diamond (C), W_C center
functional: DD-RSH-CAM
minimum W–C interatomic distance in charge state -1: 1.85 Å
magnitude of the W displacement from its lattice site for defect charge -1: 0.01 Å

3C-SiC, W_C center
functional: DD-RSH-CAM
minimum W–C interatomic distance in charge state +4: 2.06 Å
magnitude of the W displacement from its lattice site for defect charge +4: 1.44 Å
minimum W–Si interatomic distance in charge state +2: 2.27 Å
magnitude of the W displacement from its lattice site for defect charge +2: 0.95 Å
minimum W–Si interatomic distance in charge state +1: 2.25 Å
magnitude of the W displacement from its lattice site for defect charge +1: 1.00 Å